Calculated properties

Formula & Space group & Method & Volume [Å³ per atom] \\
\hline
CaSnGeO$_5$ & P$\bar{1}$ & DFT (r2SCAN) & 13 \\
Pd$_5$GeSb & P4/mmm & r2SCAN+rVV10 & 16 \\